First-principles data

Q: What does rev-vdW-DF2//r2SCAN+rVV10 give for β-Si3N4(0001) with 6.0 Si-H and 6.0 NH per nm² and adsorbed NH3 (adsorbed as the whole molecule, 0.67 per square nanometre) (remark: not checked against measurements)?
A: The adsorption energy (negative if bound) is -0.33 eV.

Task: estimate the r2SCAN+rVV10 result for adsorbed Si2H6 on a bare α-Al2O3 (0001) surface (adsorbed as the whole molecule, 0.73 per square nanometre) (remark: not checked against measurements; at best metastable, as a reacted form is lower in r2SCAN+rVV10).
Answer: adsorption energy (negative if bound) -0.81 eV

Task: estimate the HSE06-D3//r2SCAN+rVV10 result for O3 on fluorinated cubic bixbyite Y2O3(111) with F_br at 3.1 nm⁻² (adsorbed as the whole molecule, 0.52 per square nanometre) (remark: not checked against measurements; the gap nearly closes, so it's sensitive to the cell and method).
Answer: adsorption energy (negative if bound) -0.55 eV

Q: What does ωB97M-V//r2SCAN+rVV10 give for Hf(MeCp)2Me(OMe) adsorbed on α-cristobalite SiO2(101) with 4.9 single silanols per nm² (adsorbed as the whole molecule, 0.61 per square nanometre) (remark: the same calculation in r2SCAN+rVV10 missed its lab check)?
A: The adsorption energy (negative if bound) is -1.19 eV.

Task: estimate the RPA@PBEsol//r2SCAN+rVV10 result for SiH3(NMe2) adsorbed on bare cubic TaN(100), distorted (adsorbed as the whole molecule, 0.65 per square nanometre) (remark: not checked against measurements; the thin slab distorts; the surface is metastable, as it has a lower form).
Answer: adsorption energy (negative if bound) -1.94 eV

Task: estimate the optB88-vdW//rev-vdW-DF2 result for Si(CH3)3(OCH(CH2N(CH3)2)(CH3)) adsorbed on Ni(111) (remark: the same calculation in rev-vdW-DF2 missed its lab check).
Answer: adsorption energy (negative if bound) -1.66 eV and formation energy (against CH4(g), NH3(g), H2O(g), SiH4(g) and H2(g)) 2.64 eV

Q: What does rev-vdW-DF2//r2SCAN+rVV10 give for HCl adsorbed on bare hexagonal La2O3(0001) (coverage 0.83 per nm², intact) (remark: not checked against measurements; at best metastable, as a reacted form is lower in r2SCAN+rVV10)?
A: The adsorption energy (negative if bound) is -0.22 eV.

Q: What does r2SCAN+rVV10 give for adsorbed SiH2Cl2 on hydroxylated anatase-TiO2(001), 4.7 terminal OH/nm² (adsorbed as the whole molecule, 0.78 per square nanometre) (remark: not checked against measurements; partly dissociated, with a bond stretched by over 18%; the real surface's reconstruction is left out)?
A: The adsorption energy (negative if bound) is -0.82 eV.

Task: estimate the rev-vdW-DF2 result for Ti(CH3)Cl3 adsorbed on C54-TiSi2(111) with Si termination (remark: this method missed its lab check; some starts fell apart, so it may be short-lived).
Answer: adsorption energy (negative if bound) -1.11 eV and formation energy (against Ti(s), CH4(g), HCl(g) and H2(g)) -4.04 eV

Q: What does HSE06-D3//r2SCAN+rVV10 give for HCl on a Si0.5Ge0.5(100) slab with Si-bound OH and Ge-bound H on each dimer, on alternating sides of the row (adsorbed as the whole molecule, 0.82 per square nanometre) (remark: not checked against measurements; one random arrangement of the alloy)?
A: The adsorption energy (negative if bound) is -0.52 eV.

Q: What does vdW-DF2 give for SiCl2 adsorbed on the clean W(110) surface (adsorbed as the whole molecule, 0.88 per square nanometre) (remark: the same calculation in r2SCAN+rVV10 missed its lab check; at best metastable, as a reacted form is lower in r2SCAN+rVV10)?
A: The adsorption energy (negative if bound) is -2.01 eV.

Q: What does r2SCAN+rVV10 give for H2S on hydroxyl-covered monoclinic ZrO2 (-111) with μ1-OH, bridging OH and H2O densities of 2.3, 2.3 and 2.3 nm⁻², respectively (adsorbed as the whole molecule, 0.75 per square nanometre) (remark: not checked against measurements)?
A: The adsorption energy (negative if bound) is -0.68 eV.

Q: What does ωB97M-V//r2SCAN+rVV10 give for 1,3-dimethylimidazol-2-ylidene adsorbed on amorphous HfO2 with 6.7 OH per nm² (coverage 0.84 per nm², intact) (remark: not checked against measurements; one small patch, and a learned potential made the glass)?
A: The adsorption energy (negative if bound) is -1.79 eV.

Task: estimate the rev-vdW-DF2 result for the (CH3)2NNH2 adsorbate on Ru(0001) (remark: this method missed its lab check).
Answer: adsorption energy (negative if bound) -1.81 eV and formation energy (against CH4(g), NH3(g) and H2(g)) 1.58 eV

Q: What does RPA@PBEsol//r2SCAN+rVV10 give for MoO2Cl2 adsorbed on a bare TiN(100) slab (adsorbed as the whole molecule, 0.86 per square nanometre) (remark: not checked against measurements)?
A: The adsorption energy (negative if bound) is -4.35 eV.

Task: estimate the RPA+rSE@PBEsol//r2SCAN+rVV10 result for clean beta-phase Ga2O3(010) substrate after HCl adsorption (adsorbed as the whole molecule, 0.73 per square nanometre) (remark: not checked against measurements; the surface is metastable, as it has a lower form; at best metastable, as a reacted form is lower in r2SCAN+rVV10).
Answer: adsorption energy (negative if bound) -0.34 eV

Q: What does rev-vdW-DF2//r2SCAN+rVV10 give for H2S on am-InGaZnO4 with a surface OH concentration of 6.9×10¹⁴ cm⁻² (adsorbed as the whole molecule, 0.86 per square nanometre) (remark: not checked against measurements; one small patch, and a learned potential made the glass; the surface is metastable, as it has a lower form; at best metastable, as a reacted form is lower in r2SCAN+rVV10)?
A: The adsorption energy (negative if bound) is -0.50 eV.

Q: What does optB88-vdW//rev-vdW-DF2 give for H2 adsorbed on Ir(111) precovered with 2.5 (MeCp) per nm² (1.61 nm² cell) (remark: the same calculation in rev-vdW-DF2 missed its lab check on clean surfaces)?
A: The adsorption energy (negative if bound) is -0.09 eV.

Q: What does RPBE-D3//r2SCAN+rVV10 give for Si(100)-(2×1) with one Cl on each dimer atom and adsorbed Mo(C6H6)2 (adsorbed as the whole molecule, 0.85 per square nanometre) (remark: not checked against measurements; the gap nearly closes, so it's sensitive to the cell and method)?
A: The adsorption energy (negative if bound) is -0.83 eV.

Q: What does rev-vdW-DF2 give for OCH3 adsorbed on the clean Cu(111) surface (adsorbed as the whole molecule, 1.14 per square nanometre) (remark: the same calculation in r2SCAN+rVV10 missed its lab check)?
A: The adsorption energy (negative if bound) is -2.61 eV.

Q: What does r2SCAN+rVV10//rev-vdW-DF2 give for the Mo(CH2CHCH2)4 adsorbate on Mo(110) (remark: the same calculation in rev-vdW-DF2 missed its lab check)?
A: The adsorption energy (negative if bound) is -2.95 eV and the formation energy (against Mo(s), CH4(g) and H2(g)) is 11.90 eV.

Task: estimate the rev-vdW-DF2 result for SiI2 adsorbed on Si-terminated PtSi(011) (axes b < a < c) (remark: this method missed its lab check).
Answer: adsorption energy (negative if bound) -2.32 eV and formation energy (against HI(g), SiH4(g) and H2(g)) -2.41 eV

Q: What does r2SCAN+rVV10 give for CF4 adsorbed on AlN(0001), with NH2 on three in four of the top Al atoms and NH3 on the rest (coverage 1.00 per nm², intact) (remark: not checked against measurements; the slab has an unscreened polarization field)?
A: The adsorption energy (negative if bound) is -0.22 eV.